Q: What does DFT-r2SCAN give for tetragonal SrCaZr2O6 (strontium calcium zirconium oxide) [P4/mmm, #123]?
A: The me* is 0.52 mₑ.

Q: What does AM05 give for cubic Zn3GaN (zinc gallium nitride) [Pm-3m, #221]?
A: The lowest zone-center optical phonon frequency (negative if imaginary) is 45.75 cm⁻¹.

Task: estimate the DFT-PBE result for tetragonal GaBP2 [P-4m2, #115] (20 GPa).
Answer: average volume per atom 14.1 Å3/atom

Q: What does DFT-PBEsol give for Ruddlesden–Popper Sr3V2O7?
A: The calculated bandgap energy is 0.00 eV.

Q: What does GFN1-xTB (tight binding) give for monoclinic GaAlAs2 (gallium aluminum arsenide) [Cm, #8] (biaxially strained by +2% in the (001) plane, cell otherwise fixed)?
A: The strain energy Es is 7.496 meV atom⁻¹ and the mean in-plane normal stress in the tension-positive convention is 2.484 GPa.

Task: estimate the DFT-PBE result for tetragonal SnGe (tin germanide) [I-4m2, #119] (uniaxially strained by +2.4% along [110]).
Answer: mean density of states in a window of roughly ±0.2 eV centred on EF 0.472 states/eV per atom, mean Fermi velocity ⟨vF⟩ 12.01 10⁵ m/s and uniaxial normal stress (compression negative) 2.299 GPa

Q: What does DFT-r2SCAN give for Mg3SSe2 [P-3m1]?
A: The crystallographic density Dx is 3.749 g/cm³, the mean nearest-neighbour distance is 2.676 Å, the a-axis lattice constant is 3.800 Å, the c-axis lattice parameter is 9.310 Å and the average distance from the Mg site to its 6 nearest neighbors is 2.688 Å.

Task: estimate the DFT (LDA) result for hexagonal LaPd2In intermetallic [P6_3/mmc, #194] (8 GPa).
Answer: calculated bandgap energy 0.00 eV

Task: estimate the DFT-PBE result for ScGe2TaS6 [Fm-3m].
Answer: mean density of states in a window of roughly ±0.2 eV centred on EF 0.332 states/eV per atom

Q: What does PET-OMAD-S (machine-learned potential) give for AgCu [P3m1] (-1.5% biaxial strain in the (11-20) plane)?
A: The average volume per atom is 14.0 Å3/atom.

Q: What does DFT-r2SCAN give for orthorhombic SnO2 (tin oxide) [Imma, #74]?
A: The calculated bandgap energy is 2.38 eV.
Measurements on SnO2 (P42/mnm) find a band gap of 3.5 eV (n-type electrode).

Task: estimate the PBE+D3 result for trigonal SrCd2As2 (strontium cadmium arsenide) [P-3m1, #164] (remark: without LO-TO splitting).
Answer: highest-frequency Γ mode without LO–TO splitting 166 cm⁻¹